{"compound": "Ti3Co2In", "space_group": "P4/mmm, #123", "method": "r2SCAN", "N(E_F) [per eV per atom]": 0.51}
{"compound": "MnAu3Zn", "space_group": "P21/m, #11", "method": "r2SCAN", "N(E_F) [per eV per atom]": 0.27}
{"compound": "Hf4IrPd3", "space_group": "Pm, #6", "method": "r2SCAN", "N(E_F) [per eV per atom]": 0.69}
{"compound": "Hf3Mn2Ni", "space_group": "P4/mmm, #123", "method": "r2SCAN", "N(E_F) [per eV per atom]": 0.49}
{"compound": "La4Zn3Ge", "space_group": "P4/mmm", "method": "r2SCAN", "N(E_F) [per eV per atom]": 0.96}
{"compound": "half-Heusler GdAuPb", "method": "r2SCAN", "N(E_F) [per eV per atom]": 0.022}
{"compound": "ScCo2AlC", "space_group": "Cmcm", "method": "r2SCAN", "N(E_F) [per eV per atom]": 0.56}
{"compound": "CoCu2", "space_group": "Cmcm", "method": "r2SCAN", "N(E_F) [per eV per atom]": 0.49}
{"compound": "MnFe6P4", "space_group": "P-6m2, #187", "method": "r2SCAN", "N(E_F) [per eV per atom]": 0.53}
{"compound": "Ba3Rh4Ga4", "space_group": "I-43m, #217", "method": "r2SCAN", "N(E_F) [per eV per atom]": 0.77}
{"compound": "Y6Fe2Bi", "space_group": "Immm, #71", "method": "r2SCAN", "N(E_F) [per eV per atom]": 0.63}
{"compound": "Nb2VRu5", "space_group": "Pbam", "method": "r2SCAN", "N(E_F) [per eV per atom]": 0.37}
{"compound": "Li2Ga", "space_group": "Cmcm, #63", "method": "r2SCAN", "N(E_F) [per eV per atom]": 0.21}
{"compound": "Ba2Sr2Pt", "space_group": "P4/mmm, #123", "method": "r2SCAN", "N(E_F) [per eV per atom]": 0.72}
{"compound": "Y2RhAl4Ge2", "space_group": "I4/mmm, #139", "method": "r2SCAN", "N(E_F) [per eV per atom]": 0.22}
{"compound": "Sc3Co", "space_group": "P212121", "method": "r2SCAN", "N(E_F) [per eV per atom]": 0.92}